r2SCAN meta-GGA predicts that P at the Σ17 (530)[001] symmetric tilt boundary in bcc Mo (most stable interstitial site, one solute atom per 0.87 nm²) (remark: this method missed its lab check) has a ΔE_seg (bulk Mo substitutional reference, negative = exothermic segregation) of -1.88 eV. RPBE predicts that Cu-segregated Mo(110)/TiN(001) coincidence interface (one solute atom per 0.84 nm², matched at 12:10 surface cells, rotated by 26.2°, TiN strained by -1.9% and -4.1%) (remark: not checked against measurements; an idealized interface, with no sites tried inside the TiN) has an E_seg at the most favorable segregation site, relative to a substitutional site in bulk Mo (negative if bound) of -1.07 eV.